TmAgSe2 in P-421m by MS-B86bl => net magnetic moment μ 0.49 μB per atom
HfTiFe3Sb2 in Cm, Cm ordering by DFT (r2SCAN) (remark: doubtful) => conduction-band effective mass 3.64 m_0